Calculated properties

Mo3Co4Sn2 (space group P-3m1, No. 164) by DFT (PBEsol) -> cell volume per atom 14.0 Å3/atom
W4Cr9 (space group R-3m, No. 166), ε_biax = -1.6% in the (0001) plane by MACE-MPA-0 (machine-learned potential) -> cell volume per atom 12.9 Å3/atom